Rh(100) with adsorbed CH2C(OH)CHCO
functional: detailed balance with unit sticking on r2SCAN+rVV10//rev-vdW-DF2
remark: the same calculation in rev-vdW-DF2 missed its lab check on binding energies
log10 of the desorption rate constant in s⁻¹ (200 °C): -22.9
log10 of the desorption rate constant in s⁻¹ (300 °C): -15.4
log10 of the desorption rate constant in s⁻¹ (400 °C): -10.2